ZnGaPS (R3m)
functional: r²SCAN+rVV10
net magnetic moment: 0.00 μB per atom

CuAlTeSe (Cc)
functional: perturbation theory (r²SCAN)
electronic permittivity, as AMSET was given it: 7.9

Zr2Mn3Ir (P63/mmc)
functional: r2SCAN
density: 9.09 g/cm³
energy above competing phases: 20 meV/atom
cohesive energy: 5.15 eV/atom
states at Fermi level: 0.72 per eV per atom

ScInS3 (Cmc21), start: r²SCAN, carriers: holes
functional: G0W0 from r²SCAN, with spin-orbit coupling where it matters, averaged at 300 K, over all directions
mean hole mass by G0W0: 0.78 mₑ

CaHgCd2Se4(102) slab (I-42m)
functional: r²SCAN+rVV10
surface energy: 0.44 J/m²

V3Fe (Pm-3n)
functional: r²SCAN, for the best-conducting or the mean polarisation
remark: above a zero of ε1 at 0.45 eV that is too damped to count
energy of the lowest plasmon for the best-conducting or the mean polarisation: 11.19 eV

Ga2TeSe2 (I41md)
functional: derived from AMSET without the carriers' screening of phonons (r²SCAN's bands fitted to HSE06's, with spin-orbit coupling), and from the phonons' Boltzmann equation (r²SCAN+rVV10)
peak figure of merit with electrons at 600 K for the lattice scaled from 300 K: 0.563

Lu2Se (P63/mmc), (10-13) surface
functional: r²SCAN+rVV10
surface energy: 1.10 J/m²

SmIO5 (C2/c)
functional: HSE06
formation energy: -1.42 eV per atom

Pu2Si3 (Cmcm)
functional: r²SCAN, for the best-conducting or the mean polarisation
remark: above a zero of ε1 at 0.22 eV that is too damped to count
energy of the lowest plasmon for the best-conducting or the mean polarisation: 15.51 eV

MnIr8(411) slab (I4/mmm)
functional: r2SCAN
surface energy: 2.78 J/m²

SmAg3Se3 (R-3)
functional: r2SCAN
formation energy: -0.86 eV per atom

DyNiAl (P-62m)
functional: r²SCAN, harmonic
top of the phonon spectrum by r2SCAN: 324 cm⁻¹
lowest phonon among the waves that double the cell (negative if imaginary) by r2SCAN: 60 cm⁻¹
ratio of the lowest phonon gap's upper edge to its lower (1 if there is no gap) by r2SCAN: 1.1
root-mean-square displacement of Ni along one axis at 0 K by r2SCAN: 0.04688 Å
mean frequency of Ni's vibrations by r2SCAN: 143 cm⁻¹
mean force constant of Ni by r2SCAN: 76 N/m

TaW (Pm-3m), (210) surface
functional: r2SCAN
work function: 4.18 eV

Na5Ag2Tl5 (R-3m)
functional: r2SCAN
bulk modulus: 27 GPa

Ti4NbN4 (I4/m)
functional: r2SCAN
shear modulus: 154 GPa
Young's modulus: 388 GPa

SrNi4O8 (R-3m)
functional: r²SCANh
band gap by r2SCANh: 1.20 eV
excess of the least direct gap over the band gap by r2SCANh: 0.01 eV

MgGaAlS4 (I-4)
functional: r²SCAN+rVV10
volume: 21.8 Å³ per atom

CaSnO3 (Pnma)
functional: G0W0 from r²SCAN (with r²SCAN's spin-orbit coupling added)
theoretical least direct gap by G0W0 with spin-orbit coupling: 4.89 eV
theoretical excess of the least direct gap over the band gap by G0W0 with spin-orbit coupling: 0.11 eV

ZrB12 (Fm-3m)
functional: r2SCAN
phonon-limited resistivity at 300 K along the best direction in r2SCAN, with any correction for spin-orbit coupling: 19.95 μΩ cm

Ga8Te (I4/mmm)
functional: r2SCAN
volume: 19.9 Å³ per atom

TiGe2O6 (C2/c)
functional: HSE06
theoretical least direct gap: 5.20 eV

α-SrSiO3 (C2/c), gap: HSE06
functional: the Bethe-Salpeter equation (on r²SCAN's bands, from HSE06's gap)
photon energy of the first bright exciton (counted from HSE06's gap): 5.61 eV

Cu2InGaSeS3 (P1)
functional: r2SCAN
lattice thermal conductivity in its best direction at 300 K by the Boltzmann equation in r2SCAN: 7.30 W/(m K)